{"formula": "tetragonal BaSrRh₂Sn₂", "sg": "P4mm, No. 99", "xc": "r2SCAN", "unscreened plasma energy of free electrons [eV]": 3.07, "least unscreened plasma energy over polarisations [eV]": 2.56, "lowest plasmon [eV]": 11.25, "plasmonic quality −ε1/ε2 at 633 nm": 0.21, "sunlight absorbed by an opaque piece [%]": 51, "daylight through a 10 nm film [%]": 38}
{"formula": "orthorhombic CaZn₅Ga₂", "sg": "Immm, No. 71", "xc": "r2SCAN", "density [g/cm³]": 6.05}
{"formula": "C12H14Cl2N2Pd", "sg": "P-1", "xc": "HSE06", "theoretical band gap [eV]": 4.1}
{"formula": "triclinic KFeNpN₃", "sg": "P1̄, No. 2", "xc": "r2SCAN", "nearest neighbours (Fe–N) [Å]": 1.89, "nearest neighbours (Np–N) [Å]": 2.01, "nearest neighbours (K–N) [Å]": 2.93}
{"formula": "monoclinic Ba₂Ta₂O₇", "sg": "C2/m, No. 12", "xc": "r2SCAN", "nearest neighbours (Ta–O) [Å]": 1.83, "nearest neighbours (Ba–O) [Å]": 2.67}
{"formula": "Sr4CaTe5", "sg": "I4/mmm", "xc": "r²SCAN+rVV10", "distance to the next valence band [eV]": 0.00}
{"formula": "orthorhombic VFeSi", "sg": "Pnma, No. 62", "xc": "r2SCAN", "electrons per atom (filled shells, V 3d)": 4.1, "band centre from the Fermi level (filled shells, V 3d) [eV]": -2.01, "electrons per atom (filled shells, Fe 3d)": 6.9, "band centre from the Fermi level (filled shells, Fe 3d) [eV]": -2.81, "electrons per atom (filled shells, Si 3p)": 3.1, "band centre from the Fermi level (filled shells, Si 3p) [eV]": -4.12}
{"formula": "huntite-type TbFe₃(BO₃)₄", "xc": "r²SCAN+U", "mean Bader basin volume (Tb) [Å³]": 14.2, "mean Bader basin volume (Fe) [Å³]": 7.6, "mean Bader basin volume (B) [Å³]": 1.5, "mean Bader basin volume (O) [Å³]": 13.1}
{"formula": "tetragonal Nb₅W₄Fe", "sg": "P4/mmm, No. 123", "xc": "r2SCAN", "plasma frequency [eV]": 5.48, "rms Fermi velocity [×10⁵ m/s]": 5.81, "resistivity times mean free path [×10⁻¹⁶ Ω m²]": 10.5, "lowest plasma frequency [eV]": 4.01, "highest plasma frequency [eV]": 6.08, "resistivity times mean free path along best axis [×10⁻¹⁶ Ω m²]": 8.57}
{"formula": "monoclinic Ca₂Ga₂GeO₇", "sg": "P2₁, No. 4", "xc": "r2SCAN", "elastic constant (C44) [GPa]": 58.1, "elastic constant (C55) [GPa]": 32.2, "elastic constant (C66) [GPa]": 13.0, "elastic constant (C15) [GPa]": -0.7, "elastic constant (C25) [GPa]": -1.3, "elastic constant (C35) [GPa]": -2.6}
{"formula": "BaAg3As2", "sg": "C2/m", "xc": "r2SCAN", "shear modulus [GPa]": 24.8, "Young's modulus [GPa]": 65.7, "Poisson ratio": 0.33, "density [g/cm³]": 7.44, "hydrostatic bulk modulus [GPa]": 62.6, "universal anisotropy index": 0.38}
{"formula": "monoclinic Li₄CoTiO₆", "sg": "C2, No. 5", "xc": "r²SCAN+U", "formation energy [eV/atom]": -2.3}
{"formula": "monoclinic In₂Sn₂Te₅", "sg": "C2/m, No. 12", "xc": "r²SCAN+rVV10", "energy above hull [meV/atom]": 98, "cohesive energy [eV/atom]": 3.01, "density [g/cm³]": 5.68, "formation energy with spin-orbit coupling [eV/atom]": -0.254}
{"formula": "orthorhombic LaMg₅Ga₂", "sg": "Immm, No. 71", "xc": "r2SCAN", "electrons per atom (filled shells, La 5d)": 2.4, "band centre from the Fermi level (filled shells, La 5d) [eV]": -1.64, "electrons per atom (filled shells, La 4f)": 0.1, "band centre from the Fermi level (filled shells, La 4f) [eV]": -1.04, "electrons per atom (filled shells, Ga 4s)": 1.5, "band centre from the Fermi level (filled shells, Ga 4s) [eV]": -6.40}
{"formula": "PtSbSe4", "sg": "C2/m", "xc": "r²SCAN+rVV10", "states at the Fermi level per eV per atom of its element (Pt 5d)": 0.31, "states at the Fermi level per eV per atom of its element (Sb 5s)": 0.57, "states at the Fermi level per eV per atom of its element (Sb 5p)": 0.056, "states at the Fermi level per eV per atom of its element (Se 4p)": 0.60}
{"formula": "La8CoNiIr2", "sg": "Cmmm", "xc": "r2SCAN", "absorption of a small sphere in water (400 to 700 nm) [μm²/μm³]": 20, "absorption of a small sphere in water (700 to 1350 nm) [μm²/μm³]": 4.5}
{"formula": "tetragonal SrAl₃Si", "sg": "I4mm, No. 107", "xc": "r2SCAN", "unscreened plasma energy of free electrons [eV]": 5.15, "least unscreened plasma energy over polarisations [eV]": 3.02, "lowest plasmon [eV]": 13.40, "sunlight absorbed by an opaque piece [%]": 41, "daylight through a 10 nm film [%]": 15, "width of hyperbolic range [eV]": 0.02}
{"formula": "1T-SnSe₂", "sg": "P3̄m1, No. 164", "xc": "r²SCAN+rVV10", "mean Bader basin volume (Sn) [Å³]": 16.7, "mean Bader basin volume (Se) [Å³]": 31.2}
{"formula": "Rb2Pa2PuTe6", "sg": "C2/m", "xc": "r²SCAN+rVV10", "electrons per atom (filled shells, Rb 4p)": 6.0, "band centre from the Fermi level (filled shells, Rb 4p) [eV]": -12.51, "electrons per atom (filled shells, Pa 6d)": 2.4, "electrons per atom (filled shells, Pa 5f)": 1.8, "band centre from the Fermi level (filled shells, Pa 5f) [eV]": -1.11, "electrons per atom (filled shells, Pu 6d)": 1.8}
{"formula": "BaLaO2I", "sg": "P21/m", "xc": "r²SCAN+rVV10", "formation energy [eV/atom]": -3.1}
{"formula": "orthorhombic RbIBr₃", "sg": "Pmmn, No. 59", "xc": "r²SCAN+rVV10", "reflectance (450 nm) [%]": 41, "reflectance (550 nm) [%]": 44, "reflectance (633 nm) [%]": 45, "reflectance (650 nm) [%]": 45}
{"formula": "PrRhGe3", "sg": "I4mm", "xc": "r2SCAN", "resistivity times mean free path along worst axis [×10⁻¹⁶ Ω m²]": 20.9}
{"formula": "orthorhombic TiRuSn", "sg": "Pnma, No. 62", "xc": "r2SCAN", "states at the Fermi level [per eV per atom]": 0.43}
{"formula": "rhombohedral BaIr₆Ga₁₂", "sg": "R3̄m, No. 166", "xc": "r2SCAN", "states at the Fermi level [per eV per atom]": 0.26}